DFT results

[r²SCAN] orthorhombic LuMn₂ [Cmcm]: d(log moment)/d(log volume) = 0.87, bulk modulus B = 58.5 GPa